With r²SCAN, we obtain for the (110) surface of ZrNH (F-43m) (7.0 Å film) a specific surface energy of 1.4 J/m². Calculations on an antimony substitutional on titanium in gamma AlTi (1 out of 16) with r²SCAN+SOC (remark: doubtful: it includes the strain energy of another functional's geometry) yield an energy of substitution of 1.1 eV. With optPBE-vdW, we obtain for an iridium substitutional on cobalt in CuCoCa2N2 (Pmmm) (1 out of 4) a total spin magnetic moment of the cell of 0.049 μ_B and a maximum local spin moment of 1.122 μ_B. Calculations on CoTeBr (C2/m) with r²SCAN (remark: doubtful) yield a reciprocal of the direction-averaged inverse hole effective mass of 1.580 m0. With r²SCAN, we obtain for a potassium substitutional on cesium in SrCsF3 (R-3c) (1 out of 6) a calculated maximum gap around the Fermi energy of 7.148 eV and a calculated energy gap between occupied and unoccupied states of 7.148 eV. Calculations on Ga4Mn3YO12 (Im-3) with r²SCAN+rVV10 (remark: not the ground state) yield an average volume per atom of 10 A^3/atom. With mBEEF, we obtain for a scandium substitutional on aluminum in A15 AlMo3 (Pm-3n) (1 out of 8) a D(E) averaged from about 0.4 eV below to about 0.4 eV above EF of 0.445 states/eV per atom. With PBEsol, we obtain for C substituting for O (site 3 of 3) in Ru2O5 (C2/c) (1 in 20) a D(E) averaged from about 0.4 eV below to about 0.4 eV above EF of 0.593 states/eV per atom.